Calculated properties

According to r2SCAN, V$_2$AlN [P6$_3$/mmc] has a formation energy per atom of -0.9 eV per atom. According to r2SCAN, CsNdO2 [P63/mmc] has a formation energy per atom of -2.8 eV per atom. At the r2SCAN level, Y$_{16}$Ru$_{15}$SbO$_{48}$ [P$\bar{1}$] shows a formation energy per atom of -2.4 eV per atom. According to r²SCAN0, gahnite (ZnAl$_2$O$_4$) has a formation energy per atom of -3.0 eV per atom. In the lab, ZnAl2O4 (Fd-3m) shows a formation enthalpy of -2071 kJ/mol (298 K). According to r²SCAN+rVV10, SrPt3Cu2 [P6/mmm] has a formation energy per atom of -0.6 eV per atom. At the r²SCAN+U level, MgMo$_2$O$_4$ [Pnma] shows a formation energy per atom of -2.1 eV per atom. According to r²SCAN+rVV10, pyrite-type MgTe2 [Pa-3] has a formation energy per atom of -0.7 eV per atom. At the HSEsol level, vysotskite (PdS) [P42/m] shows a formation energy per atom of -0.6 eV per atom. Experimentally, it has a formation enthalpy of -18 kcal/mol (298 K). At the r²SCAN+rVV10 level, Sc$_4$AsTe$_3$ [Cmmm] shows a formation energy per atom of -1.4 eV per atom. At the optB86b-vdW level, AcBiOTe2 [P4/nmm] shows a formation energy per atom of -1.6 eV per atom. According to r2SCAN, SrIr4In2Ge4 [I-42m] has a formation energy per atom of -0.5 eV per atom. At the r²SCAN+rVV10 level, Ba$_5$P$_2$O$_2$ [Ima2] shows a formation energy per atom of -1.9 eV per atom. At the r2SCAN level, BaP$_2$ [P2$_1$/c] shows a formation energy per atom of -1.0 eV per atom. At the r²SCAN+rVV10 level, AuOCl [R$\bar{3}$] shows a formation energy per atom of -0.3 eV per atom. At the r²SCAN+U+rVV10 level, Cu$_2$VO$_3$(AsO$_4$) [Cm] shows a formation energy per atom of -1.5 eV per atom. According to r²SCAN+rVV10, Gd$_2$Rh$_2$Pb [Immm] has a formation energy per atom of -0.7 eV per atom. According to r2SCAN, Sr$_5$Ta$_4$O$_{15}$ [P$\bar{3}$m1] has a formation energy per atom of -3.3 eV per atom. According to r2SCAN, TlO(OH) [Pmn21] has a formation energy per atom of -0.9 eV per atom. According to HSE06, Ag$_2$MgSiS$_4$ [Pc] has a formation energy per atom of -0.8 eV per atom. At the r2SCAN level, HfZr3C2 [P-3m1] shows a formation energy per atom of -0.7 eV per atom. According to r2SCAN, NaNb$_3$O$_6$ [Immm] has a formation energy per atom of -2.7 eV per atom. At the r2SCAN level, Ti$_3$AsNH [Cmcm] shows a formation energy per atom of -1.2 eV per atom. At the PBEsol level, Nb$_3$Cr$_3$C [Fd$\bar{3}$m] shows a formation energy per atom of -0.2 eV per atom. At the r²SCAN+rVV10 level, LiAgGa$_2$ [F$\bar{4}$3m] shows a formation energy per atom of -0.1 eV per atom.